crystal, space group, case, theory, remark, result, expt.
Ir-Ni-Ga-Bi compound IrNiGaBi, Pmn21, "(100) facet, 7.8 Å film", WC, doubtful: it includes the strain energy of another functional's geometry, surface energy σ 1.03 J m-2, -
hafnium zirconium nitride (HfZrN2), C2/m, "(010) facet, 8.1 Å film", revPBE, doubtful: it includes the strain energy of another functional's geometry, surface energy σ 2.65 J m-2, -
frohbergite (iron ditelluride), -, "(010) facet, 12.5 Å film", r²SCAN, doubtful: it includes the strain energy of another functional's geometry, surface energy σ 0.96 J m-2, -
Al4PAs2Sb(010) surface, Cm, 6.1 Å film, DFT-LDA, -, electron affinity (EA) 5.30 eV, -
Al2AsSb(11-20) surface, P3m1, 4.2 Å film, GGA-PBEsol, -, average distance from each atom to its closest neighbor 2.463 angstrom; film thickness t from the outermost nuclear positions 2.913 angstrom; minimum interatomic distance 2.406 angstrom, -
niobium monophosphide(110) surface, I41md, 5.9 Å film, GGA-PBEsol, -, workfunction 3.88 eV, -
Mn-Fe-Pt-Ni compound MnFePtNi, P4mm, "(110) facet, 9.5 Å film", r²SCAN, -, magnetic moment per atom 2.06 μB per atom, -
FeSb, P63/mmc, "(11-20) surface, 8.0 Å film", GGA-PBEsol, doubtful: it includes the strain energy of another functional's geometry, surface energy σ 1.47 J m-2, -
β-Ga2O3, C2/m, "(100) surface, 17.9 Å film", HSE06@PBE, -, theoretical band gap 3.98 eV, "bulk Ga2O3 (β, C2/m): optical gap = 4.7 eV (single crystal, (100) face, UV transmission)"
AlGa3P2As2(010) surface, Cm, 9.8 Å film, RPBE, -, "theoretical direct gap Eg,dir 1.382 eV", -
Pb5S4Se, Immm, -, PET-OMAD-S (machine-learned potential), -, bulk modulus B0 52 GPa, -
magnesium iridium gallium antimonide (Mg2Ir4GaSb), R-3m, "neutral V_Ir center (14-fold site), 32-atom cell", GGA-PBE, doubtful, DOS within ~0.4 eV of EF 0.319 states/eV per atom, -
Li3InGa, -, "(11-20) film, about 9 Å thick, with Al for the outermost In", GGA-PBE, -, DOS within ~0.2 eV of EF 0.287 states/eV per atom, -
Zn3CdTe4, P-43m, -, DFT-LDA, -, "Hill-averaged shear modulus GH 22.46 GPa; Hill-averaged Young's modulus 59.02 GPa; energy of mixing ΔE_mix (reference states: CdTe and ZnTe, both in space group F-43m) 9.931 meV/atom; VRH Poisson's ratio 0.314; polycrystalline longitudinal elastic wave velocity vl 3.716 km/s; shear sound speed (polycrystalline) 1.936 km/s", -
HfGeO4, Cmmm, "neutral Ge vacancy, 24-atom cell", GGA-PBE, -, average nearest-neighbor outward relaxation at the defect site 0.286 angstrom; largest displacement magnitude among host-lattice atoms 0.631 angstrom, -
hexagonal-diamond Ge, P63/mmc, "(0001) surface, 16.5 Å film, hydrogen-capped", HSE03, -, ionization potential 4.36 eV, -
indium aluminum oxide (InAlO3), P63/mmc, "(10-10) facet, 11.3 Å film", r²SCAN, -, theoretical band gap 1.90 eV, -
zirconium titanate(100) surface, C2/m, 15.4 Å film, GGA-PBE, -, electron affinity (EA) 4.08 eV, -
hafnium zirconate(001) surface, P21/c, 5.4 Å film, GGA-PBEsol, -, electron affinity (EA) 3.35 eV, -
Pd4Se, P-421c, "(001) surface, 8.5 Å film", r²SCAN, doubtful: it includes the strain energy of another functional's geometry, surface energy σ 1.25 J m-2, -
W2NbCN2, Cm, -, PET-OMAD-S (machine-learned potential), -, Hill-averaged shear modulus GH 204.5 GPa; Hill-averaged Young's modulus 513.4 GPa; VRH Poisson's ratio 0.255, -
Fe3P, I-4, "S substituting for P, 12.5% S", PW91, -, DOS within ~0.4 eV of EF 0.842 states/eV per atom; DOS spin polarization near EF -41.46 %; total spin magnetic moment of the cell 48.4 μB; maximum atom-resolved spin moment 2.358 μB, -
lithium alanate, I41/a, -, GGA-PBEsol, -, length of lattice vector a 4.508 angstrom; c-axis length 9.916 angstrom, -
BiSbTe3, C2/m, "sheet, 2 layers", GLLB-SC, -, theoretical band gap 0.98 eV, -
MoCu2Rh, P-6m2, "Mn substituting for Mo, 25% Mn", r²SCAN, -, DOS within ~0.4 eV of EF 0.810 states/eV per atom, -
WSSe, -, "neutral W vacancy in a sheet, 36-atom cell", GGA-PBEsol, doubtful, electron affinity (EA) 4.77 eV, -
Li-Rh-Al compound LiRhAl2, Fm-3m, "(110) facet, 6.4 Å film", GGA-PBE, -, DOS within ~0.2 eV of EF 0.468 states/eV per atom, -
Mo4Se5S3, Cm, "2D slab, 2 layers", HSE06@PBE, -, theoretical band gap 1.69 eV, -
Al-Ni compound Al2Ni, P-3m1, "(11-20) facet, 9.7 Å film", WC, doubtful: it includes the strain energy of another functional's geometry, surface energy σ 1.55 J m-2, -
zinc gallium sulfide(101) surface, I-42m, 4.6 Å film, GGA-PBEsol, -, electron affinity (EA) 4.20 eV, -
α-sodium aluminum dioxide, -, "neutral V_O center, under +1.2% of biaxial strain in the (0001) plane (on the ordered crystal's own axes), 28-atom cell", GGA-PBE, -, average nearest-neighbor outward relaxation at the defect site 0.004 angstrom; largest displacement magnitude among host-lattice atoms 0.013 angstrom, -
cobalt gold silicide (CoAuSi2), Pmn21, "(010) facet, 16.4 Å film", GGA-PBEsol, -, DOS within ~0.2 eV of EF 0.376 states/eV per atom, -